Simulation summary

amorphous InGaZnO4 of low density (5.24 g/cm³), O atom (bonded to 1 In and 2 Ga; 1.81 Å from the defect) at interstitial H (charge -1; as a hydroxyl; nearest metals Ga at 2.3 Å, Zn at 2.6 Å, Ga at 2.7 Å, Ga at 3.0 Å and In at 3.6 Å) by HSE06 on r2SCAN geometries (remark: such values missed their lab check; a learned potential made the glass; metals trap two of the electrons, and in HSE06 such forms are almost never as stable as charge +1; the sign means little, as η is near 1) -> electric quadrupole coupling constant C_Q of the O-17 nucleus 4.28 MHz
amorphous phase of In-Ga-Zn-O with 1:1:2 cation stoichiometry, O atom (bonded to 2 In and 2 Zn; 3.18 Å from the defect) at interstitial H (charge +1; as a hydroxyl; nearest metals Zn at 2.2 Å, Zn at 2.4 Å, Zn at 2.5 Å, Ga at 2.5 Å and In at 2.7 Å) by LAK on r2SCAN geometries (remark: such values missed their lab check; a learned potential made the glass) -> electric quadrupole coupling constant C_Q of the O-17 nucleus 1.80 MHz